Simulation summary

r2SCAN meta-GGA run on CaCuZn2 (Cmcm) finished: intrinsic resistivity at 300 K = 15.7 μΩ·cm
GGA-PBEsol run on NiCu3Zn2 (P4/mmm) finished: intrinsic resistivity at 300 K = 3.4 μΩ·cm